DFT results

hybrid DFT (HSE06) predicts that an interstitial F atom (F_i) in silicon carbodiimide nitride (Si2CN4) in Aea2 (remark: a lower state may be missing; the guest may have taken a host atom's site; this method missed its lab check on levels) has a ZPL energy for electron capture by the 0 charge state of 4.30 eV, a relaxation energy E_rel (electron capture, initial charge 0) of 1.33 eV, a vertical emission energy for radiative electron capture by the 0 state of 2.97 eV and an emission bandwidth at 300 K for electron capture by a center of charge 0 of 0.81 eV.
r2SCAN+rVV10 with HSE06 band edges gives a Re atom occupying a Mo lattice site (Re_Mo) in 2H-molybdenum diselenide in P6_3/mmc a zero-phonon line for hole capture in charge state 0 of 1.05 eV, a d_FC (hole capture, initial charge state 0) of 0.19 eV, a mean energy of the phonons coupled to hole capture by a centre of charge 0 of 19 meV, a lower-bound estimate of the Huang–Rhys parameter S for hole trapping in charge state 0 of 9.8, a classical NMP hole-capture barrier (initial charge state 0) of 1.01 eV and a free-to-bound emission linewidth at 300 K (hole capture in charge state 0) of 0.24 eV.
r2SCAN+rVV10 with HSE06 band edges predicts that an interstitial Cr atom (Cr_i) in wurtzite cadmium sulfide in P6_3mc (remark: a lower state may be missing) has a zero-phonon line for hole capture in charge state +1 of 1.18 eV, a d_FC (hole capture, initial charge state +1) of 0.78 eV, a mean energy of the phonons coupled to hole capture by a centre of charge +1 of 17 meV, a lower-bound estimate of the Huang–Rhys parameter S for hole trapping in charge state +1 of 44.8 and a classical NMP hole-capture barrier (initial charge state +1) of 0.05 eV.
r2SCAN with HSE06 band edges predicts that a B atom occupying an O lattice site (B_O) in t-zirconia (remark: an unsure finite-size correction) has a zero-phonon line for hole capture in charge state +4 of 4.88 eV, a d_FC (hole capture, initial charge state +4) of 1.21 eV, a mean energy of the phonons coupled to hole capture by a centre of charge +4 of 51 meV, a lower-bound estimate of the Huang–Rhys parameter S for hole trapping in charge state +4 of 23.5, a classical NMP hole-capture barrier (initial charge state +4) of 2.79 eV and a free-to-bound emission linewidth at 300 K (hole capture in charge state +4) of 0.67 eV.
hybrid DFT (HSE06) gives a Zr atom occupying a Ge lattice site (Zr_Ge) in α-germanium selenide in Pnma (remark: a less sure level) a ZPL energy for electron capture by the +2 charge state of 0.78 eV, a relaxation energy E_rel (electron capture, initial charge +2) of 0.46 eV, an average phonon energy ⟨ħω⟩ for electron trapping at a defect of charge +2 of 9 meV, a S (Huang–Rhys, lower bound) for e⁻ capture at q = +2 of 51.2 and a configuration-coordinate crossing-point barrier for electron capture by the +2 charge state of 0.06 eV.
r2SCAN+rVV10 with HSE06 band edges gives an interstitial N atom (N_i) in trigonal tellurium in P3_121 (remark: an unsure finite-size correction; a lower state may be missing; a charge may not be stable; this method missed its lab check on levels) a ZPL energy for electron capture by the 0 charge state of 0.39 eV.
DD-RSH-CAM gives an interstitial H atom (H_i) in B-tantalum pentoxide (remark: a lower state may be missing; a charge may not be stable; not checked against measurements) a zero-phonon line for hole capture in charge state 0 of 5.02 eV, a d_FC (hole capture, initial charge state 0) of 0.85 eV, a mean energy of the phonons coupled to hole capture by a centre of charge 0 of 93 meV, a lower-bound estimate of the Huang–Rhys parameter S for hole trapping in charge state 0 of 9.2, a classical NMP hole-capture barrier (initial charge state 0) of 5.08 eV and an emission peak energy for radiative hole capture in charge state 0 of 4.17 eV.
DD-RSH-CAM gives a Zn atom occupying an Al lattice site (Zn_Al) in alpha-aluminum fluoride in R-3c (remark: a lower state may be missing; this method missed its lab check on levels) a ZPL energy for electron capture by the 0 charge state of 11.12 eV, a relaxation energy E_rel (electron capture, initial charge 0) of 2.06 eV, an average phonon energy ⟨ħω⟩ for electron trapping at a defect of charge 0 of 91 meV, a S (Huang–Rhys, lower bound) for e⁻ capture at q = 0 of 22.7, a configuration-coordinate crossing-point barrier for electron capture by the 0 charge state of 9.98 eV and a vertical emission energy for radiative electron capture by the 0 state of 9.06 eV.
hybrid DFT (HSE06) predicts that a Cu atom occupying an Y lattice site (Cu_Y) in YAl3N4 in Cm (chemically ordered alloy) (remark: this method missed its lab check on levels) has a ZPL energy for electron capture by the 0 charge state of 2.35 eV, a relaxation energy E_rel (electron capture, initial charge 0) of 0.54 eV, an average phonon energy ⟨ħω⟩ for electron trapping at a defect of charge 0 of 74 meV, a S (Huang–Rhys, lower bound) for e⁻ capture at q = 0 of 7.3, a configuration-coordinate crossing-point barrier for electron capture by the 0 charge state of 1.53 eV and a vertical emission energy for radiative electron capture by the 0 state of 1.81 eV.
DD-RSH-CAM predicts that a Hf atom occupying a B lattice site (Hf_B) in c-boron arsenide (remark: a charge may not be stable; this method missed its lab check on levels) has a zero-phonon line for hole capture in charge state 0 of 1.37 eV, a d_FC (hole capture, initial charge state 0) of 0.40 eV, a mean energy of the phonons coupled to hole capture by a centre of charge 0 of 23 meV, a lower-bound estimate of the Huang–Rhys parameter S for hole trapping in charge state 0 of 17.9, a classical NMP hole-capture barrier (initial charge state 0) of 0.58 eV and an emission peak energy for radiative hole capture in charge state 0 of 0.97 eV.
hybrid DFT (HSE06) predicts that a Sn atom occupying a Se lattice site (Sn_Se) in γ-indium monoselenide in R3m (3a site, CN = 3 (In), d_avg = 2.65 Å) has a zero-phonon line for hole capture in charge state -1 of 0.75 eV, a d_FC (hole capture, initial charge state -1) of 0.21 eV, a mean energy of the phonons coupled to hole capture by a centre of charge -1 of 12 meV, a lower-bound estimate of the Huang–Rhys parameter S for hole trapping in charge state -1 of 17.4, a classical NMP hole-capture barrier (initial charge state -1) of 0.36 eV and an emission peak energy for radiative hole capture in charge state -1 of 0.54 eV.
r2SCAN+rVV10 with HSE06 band edges gives an interstitial Co atom (Co_i) in α-germanium telluride in R3m (remark: a lower state may be missing; this method missed its lab check on levels) a ZPL energy for electron capture by the 0 charge state of 0.37 eV, a relaxation energy E_rel (electron capture, initial charge 0) of 0.20 eV, an average phonon energy ⟨ħω⟩ for electron trapping at a defect of charge 0 of 16 meV, a S (Huang–Rhys, lower bound) for e⁻ capture at q = 0 of 12.2 and a configuration-coordinate crossing-point barrier for electron capture by the 0 charge state of 0.04 eV.
hybrid DFT (HSE06) gives an As atom occupying a Se lattice site (As_Se) in ordered ZnSe0.25S0.75 in P-43m (chemically ordered alloy) (remark: not checked against measurements) a ZPL energy for electron capture by the 0 charge state of 2.10 eV, a relaxation energy E_rel (electron capture, initial charge 0) of 0.48 eV, an average phonon energy ⟨ħω⟩ for electron trapping at a defect of charge 0 of 28 meV, a S (Huang–Rhys, lower bound) for e⁻ capture at q = 0 of 17.1, a configuration-coordinate crossing-point barrier for electron capture by the 0 charge state of 1.37 eV and a vertical emission energy for radiative electron capture by the 0 state of 1.62 eV.
r2SCAN with HSE06 band edges predicts that a S atom occupying a Si lattice site (S_Si) in beta-molybdenum disilicide in P6_222 (remark: an unsure finite-size correction; a charge may not be stable; this method missed its lab check on levels) has a ZPL energy for electron capture by the +1 charge state of 0.30 eV.
r2SCAN with HSE06 band edges + a polaron self-interaction correction gives In on Si's site in Si2ON2 in Cmc21 (remark: this method missed its lab check on levels) a ZPL energy for electron capture by the 0 charge state of 5.16 eV, a relaxation energy E_rel (electron capture, initial charge 0) of 1.01 eV, an average phonon energy ⟨ħω⟩ for electron trapping at a defect of charge 0 of 88 meV, a S (Huang–Rhys, lower bound) for e⁻ capture at q = 0 of 11.5, a configuration-coordinate crossing-point barrier for electron capture by the 0 charge state of 4.29 eV and an emission bandwidth at 300 K for electron capture by a center of charge 0 of 0.72 eV.
r2SCAN with HSE06 band edges predicts that a H atom occupying an O lattice site (H_O) in zirconium silicate (ZrSiO4) in I4_1/amd (remark: the carriers may be the host's own; this method missed its lab check on levels) has a zero-phonon line for hole capture in charge state -1 of 5.27 eV, a d_FC (hole capture, initial charge state -1) of 1.97 eV, a mean energy of the phonons coupled to hole capture by a centre of charge -1 of 63 meV, a lower-bound estimate of the Huang–Rhys parameter S for hole trapping in charge state -1 of 31.0, a classical NMP hole-capture barrier (initial charge state -1) of 1.38 eV and a free-to-bound emission linewidth at 300 K (hole capture in charge state -1) of 0.91 eV.